Calculated properties

* decomposition of CH$_3$CH(CH$_3$)OH* to CH$_3$CH(CH$_3$)O* + H* on the (110) surface of molybdenum precovered with ethylbenzene at 1.7 molecules per square nanometer, 1.75 nm² cell, PhEt: ethylbenzene: r2SCAN+rVV10//rev-vdW-DF2 (remark: the same calculation in rev-vdW-DF2 missed its lab check on clean surfaces' barriers; the search may have missed a lower arrangement of the layer; the clean surface's cell may differ in width) energy of the transition state less that on the clean surface, both relative to the gas 0.23 eV
* H$_2$O* → OH* + H* on acac-precovered Ru(10-15) (1.8 acac/nm²), 1.69 nm² cell, acac: acetylacetonate: rev-vdW-DF2 (remark: this method missed its lab check on clean surfaces' barriers; the clean surface's cell may differ in width) energy of the transition state less that on the clean surface, both relative to the gas 0.19 eV
* reaction SiH3CH3* → SiH2CH3* + H* on Si-terminated C54-TiSi2(111) precovered with 3.9 (Cp) per nm², 1.82 nm² cell: r2SCAN+rVV10//rev-vdW-DF2 (remark: the same calculation in rev-vdW-DF2 missed its lab check on clean surfaces' barriers; the layer has a lower arrangement that the search missed; it binds differently on the clean surface; the clean surface's cell may differ in width; the clean surface's value is doubtful) energy of the transition state less that on the clean surface, both relative to the gas 0.81 eV
* reaction Ir(C2H4)2(acac)* → Ir(C2H4)(acac)* + C2H4* on Ir(211) precovered with 5.5 H per nm², 1.82 nm² cell, acac: acetylacetonate: RPBE//rev-vdW-DF2 (remark: DFT didn't follow the whole path; the clean surface's value is doubtful) energy of the transition state less that on the clean surface, both relative to the gas 1.31 eV
* the reaction NH3* → NH2* + H* on Rh(211) precovered with 1.7 acac per nm², 1.78 nm² cell, acac: acetylacetonate: optB88-vdW//rev-vdW-DF2 (remark: the same calculation in rev-vdW-DF2 missed its lab check on clean surfaces' barriers; the clean surface's cell may differ in width) energy of the transition state less that on the clean surface, both relative to the gas 0.07 eV
* SiHCl$_3$(ads) → SiHCl$_2$(ads) + Cl(ads) on MoSi$_2$(112) (tetragonal, Si termination, I precoverage 5.6 nm⁻²), 1.24 nm² cell: r2SCAN+rVV10//rev-vdW-DF2 (remark: the same calculation in rev-vdW-DF2 missed its lab check on clean surfaces' barriers; the barrier may be too high, as the path starts above the reactants' lowest state; the surface itself rearranges; the layer rearranges into a higher form than its reference, and a lower one may exist; the search may have missed a lower arrangement of the layer; it binds differently on the clean surface) energy of the transition state less that on the clean surface, both relative to the gas 1.27 eV